Calculated properties

| Formula | Space group | System | Method | Conduction band minimum below the vacuum level [eV] |
|---|---|---|---|---|
| zinc blende aluminum phosphide | F-43m, #216 | (110) face, 17.4 Å thin film | PBE0@PBE | 4.1 |